First-principles data

TiSeS [R3m], 2/2 superlattice
functional: r2SCAN+rVV10
density: 4.208 g/cm^3
⟨dNN⟩: 2.486 Å
unit cell dimension a: 3.472 Å
lattice parameter c: 36.03 Å
average nearest-neighbor distance around Se (CN = 3): 2.537 Å
average nearest-neighbor distance around S (CN = 3): 2.436 Å

NaTaO₃ [R3c]
functional: HSE06
density: 7.058 g/cm^3
⟨dNN⟩: 2.032 Å
unit cell dimension a: 5.490 Å
lattice parameter c: 13.62 Å
average nearest-neighbor distance around Na (CN = 6): 2.528 Å
measured: NaTaO3 (perovskite type, Pnma): density 7.119 g/cm³ (X-ray cell volume)

Ti4PdCu [Cmmm]
functional: r2SCAN
density: 6.372 g/cm^3
⟨dNN⟩: 2.737 Å
unit cell dimension a: 4.152 Å
b-axis lattice constant: 10.93 Å
lattice parameter c: 4.152 Å
average nearest-neighbor distance around Ti (CN = 12): 2.828 Å

HgBiAs [R3m]
functional: PBEsol
density: 9.830 g/cm^3
⟨dNN⟩: 2.879 Å
unit cell dimension a: 4.013 Å
lattice parameter c: 17.60 Å
average nearest-neighbor distance around Bi (CN = 3): 2.823 Å

SrCaGe₂O₆ [P4/mmm], 1/1 superlattice
functional: HSE06
density: 5.746 g/cm^3
⟨dNN⟩: 2.036 Å
unit cell dimension a: 5.325 Å
lattice parameter c: 3.760 Å
average nearest-neighbor distance around Ca (CN = 12): 2.649 Å
average nearest-neighbor distance around Sr (CN = 12): 2.674 Å

Hf₂Fe₂Ir₂AlGa [P4̄m2], 2/2 superlattice
functional: HSE06
density: 13.63 g/cm^3
⟨dNN⟩: 2.653 Å
unit cell dimension a: 4.340 Å
lattice parameter c: 12.28 Å
average nearest-neighbor distance around Ga (CN = 8): 2.663 Å
average nearest-neighbor distance around Al (CN = 8): 2.653 Å

Cr₂FeGa [Immm]
functional: r2SCAN
density: 8.367 g/cm^3
⟨dNN⟩: 2.419 Å
unit cell dimension a: 2.878 Å
b-axis lattice constant: 3.884 Å
lattice parameter c: 8.151 Å
average nearest-neighbor distance around Ga (CN = 14): 2.621 Å

AgCu₂ [Cmcm]
functional: r2SCAN
density: 9.656 g/cm^3
⟨dNN⟩: 2.591 Å
unit cell dimension a: 3.671 Å
b-axis lattice constant: 11.49 Å
lattice parameter c: 3.831 Å
average nearest-neighbor distance around Ag (CN = 12): 2.689 Å